H₂SO₄-aided reaction of Si(NH₂)₂F-NHSiH₃ (SiN cluster model) with liquid water to break the Si-N bond, associative reaction path, 1 M etchant as a preformed complex, 3 added explicit waters | ωB97M-V/C-PCM//B3LYP-D4 (remark: this method missed its lab check) | ΔG of adduct intermediate IM4 with respect to the separate reactants at 25 °C -71.0 kJ mol⁻¹ | Gibbs free energy of the fifth transition state (2 H transfers) relative to the separated reactants at 25 °C -51.6 kJ mol⁻¹ | ΔG(INT5, adduct) at 25 °C relative to separated reactants -122.6 kJ mol⁻¹ | ΔG(isolated reactants → TS6) at 25 °C with the Si-O bond breaking in TS6 -42.3 kJ mol⁻¹ | Gibbs energy at 25 °C of the sixth reaction intermediate (adduct) minus that of the separated reactants -49.0 kJ mol⁻¹ | Gibbs energy of the seventh transition state relative to the separated reactants (Si-O forms, 25 °C) -30.4 kJ/mol
V_O near the a-ZrO₂/a-Al₂O₃ interface, 0.1 Å into the amorphous Al2O3 from interface 1, total charge 0, reaction: the O vacancy + H2 → 2 H on its cations | r²SCAN (remark: one path at one site in one model; more than one step, with one saddle converged; only H's modes are counted; not checked against measurements) | ZPE(TS) − ZPE(initial state), H isotope 0.002 eV | ZPE correction to the forward barrier (D) 0.002 eV | zero-point contribution to the barrier of the back reaction with hydrogen -0.034 eV | ΔE_ZPE,rev (D) -0.024 eV | ZPE correction to the reaction energy (H) 0.037 eV | difference in zero-point energy between products and reactants, with deuterium 0.026 eV
Si, Au_Si–B_Si pair, charge 0, spin 1, about C1 symmetry, nucleus: Si with 3 Si at 2.34 to 2.38 Å and 1 Au at 2.48 Å, 4.06 Å from the atom with the most spin | HSE06 (remark: the ground state is unsure) | net unpaired spin inside the atomic Voronoi polyhedron 0.208 electrons | l = 0 projected spin population in the atom's PAW sphere 0.013 electrons | integrated p spin density inside the atomic PAW sphere 0.072 electrons | atomic d spin population ρd (PAW sphere) 0.003 electrons
beta′-MoO₃ | RPBE//rev-vdW-DF2 (remark: not checked against measurements) | enthalpy of formation at 298 K from solid Mo and O₂ gas at 1 bar (harmonic approximation) -1.767 eV atom⁻¹
decomposition of chemisorbed OH into hydrogen and oxygen adatoms on Ru(0001) pre-covered with 7.9 oxygen atoms per nm², A = 1.02 nm² | rev-vdW-DF2 (remark: this method missed its lab check on clean surfaces' barriers) | forward activation barrier from the adsorbed reactant 1.28 eV | reverse Ea relative to isolated adsorbed products 1.18 eV | transition-state energy relative to that on the clean surface, both referenced to the gas phase 0.87 eV
gaseous ZnCl2(AsH3), name: (arsine)dichlorozinc | r²SCAN-D4//ωB97X-D3(BJ) (remark: not checked against measurements) | vertical IP 9.77 eV | vertical electron affinity (VEA) 0.27 eV | electron affinity (adiabatic) 0.99 eV | vertical detachment energy of the anion 2.39 eV
gaseous SiCl3(NEtMe), name: trichloro(ethylmethylamino)silane | ωB97X-D3(BJ) | zero-point energy 3.214 eV
LaPdSb (P63/mmc), r2SCAN structure | HSE06 (remark: without dispersion, so weakly bound layers or chains may lie too far apart; its Fermi surface is small, so slight doping could change this greatly) | resistivity–mean free path product for transport along a, constant-λ approximation 123 ×10⁻¹⁶ Ω m² | (ρ₀λ)_c, constant mean free path 349 ×10⁻¹⁶ Ω m² | ρ0λ from the directionally averaged conductivity in the constant-mean-free-path approximation 157 ×10⁻¹⁶ Ω m²
L10 InMg, monocrystalline with (101) top facet, current flow in the plane of that facet and normal to [010], zero surface specularity | r²SCAN + a Boltzmann size-effect model (remark: not checked against measurements; its bulk resistivity comes from a calculation that missed its lab check) | thin-film resistivity at 295 K and 5 nm thickness 13.5 μΩ·cm | thin-film resistivity at 295 K and 10 nm thickness 9.91 μΩ·cm | thin-film resistivity at 295 K and 20 nm thickness 7.88 μΩ·cm
alpha-Al₂O₃ (R3̄c), Si_O defect, q = +4, Si relaxed off-site to a vacancy–interstitial-like geometry, no electron–phonon scattering, defect density 1e20 cm⁻³, isotropic average | PBEsol (partly with r²SCAN force constants) + T-matrix and Boltzmann transport (remark: the same calculation in r2SCAN missed its lab check on dopants that give free carriers; the defect's scattering is probably a little low) | relative decrease in lattice thermal conductivity κL at room temperature 36 % | increase in thermal resistivity at room temperature 15 m K/kW
bare (110)-oriented molybdenum surface, C atom (bonded to 3 H and Si; one of 2 alike) of intact adsorbed SiMe2(NMe2)2, coverage 0.89 × 10¹⁴ cm⁻² | r²SCAN on r²SCAN+rVV10 geometries (remark: at best metastable, as a reacted form is lower) | C Bader charge (ground state) -0.78 e
β-Si₃N₄(0001) surface with OH and NH densities of 6.0 and 6.0 nm⁻², respectively, reaction C4H12NSi* + H2 → C4H13NSi + H* at a full inhibitor layer of bis(dimethylamino)dimethylsilane (bound by SiMe2(NMe2)2 + H* → SiC4H12N* + C2H7N; 2.0 per nm²), 1.50 nm² supercell, gas pressure 10 Pa | transition-state theory on ωB97M-V//r²SCAN+rVV10 (remark: r2SCAN+rVV10 missed its lab check on layers' densities and losses; the slab has a lower form) | log10(r_net / s⁻¹) per site at 150 °C, competing reactions neglected -29.3 | log10(r_net / s⁻¹) per site at 250 °C, competing reactions neglected -23.1 | log10(r_net / s⁻¹) per site at 350 °C, competing reactions neglected -19.0 | log10(r_net / s⁻¹) per site at 450 °C, competing reactions neglected -15.9
gas-phase reaction MoO2(acac)2 + NH3 → MoO2(NH2)(acac) + Hacac, acac: acetylacetonato | r²SCAN-D4//ωB97M-V (remark: not checked against measurements; the saddle lies below the separated products; the barrier from the reactants' complex may be much higher) | enthalpy of activation, ΔH‡, at T = 298 K for a single step, with separated reactants as the zero of enthalpy 19.9 kJ mol⁻¹
clean Si(001)-2×1, strained by −3.0% in its plane, reaction Sn (adatom) + Si (top layer) → Sn (top layer) + Si (adatom) (an adatom's exchange into the top layer), 2.22 nm² cell | transition-state theory on r²SCAN+rVV10 (remark: not checked against measurements) | lg(k/s⁻¹) at 400 °C 1.1 | lg(k/s⁻¹) at 600 °C 3.7 | lg(k/s⁻¹) at 800 °C 5.4 | lg(k/s⁻¹) at 1000 °C 6.6
NiAl (Pm-3m), Co migration by the vacancy mechanism, on Al's site, paired with a vacancy of Al, rich limits set by the pure elements or spontaneous vacancies, ignoring other compounds | r²SCAN (remark: this method missed its lab check; an upper bound; diffusion in real samples may be far faster) | diffusion activation energy at the equilibrium vacancy concentration under Ni-rich conditions 3.15 eV | diffusion activation energy at the equilibrium vacancy concentration under Al-rich conditions 4.21 eV
H₃PO₄-induced Si–O bond scission in Si(CH₃)(OH)₂–OH (low-k OSG cluster model) in water, 1 M etchant, 3 more waters treated explicitly, associative channel | B3LYP-D4/C-PCM (remark: this method missed its lab check) | Gibbs free energy rise ΔG (25 °C, between the two barrier-defining points of ωB97M-V) 76.5 kJ mol⁻¹